According to LDA, CuBiP2S6 (monolayer, CuInP2S6-type) (in a form with the mobile ion in the middle plane, moved towards the phosphorus, on the polar form's lattice) (remark: not checked against measurements) has a relative energy with respect to the polar structure of 194.80 meV per 10-atom cell. At the r2SCAN level, a CuInP2S6-type monolayer of CuLaP2Se6 (in a form with no polar shift, on its own relaxed lattice) (remark: not checked against measurements) shows a relative energy with respect to the polar structure of 165.75 meV per 10-atom cell.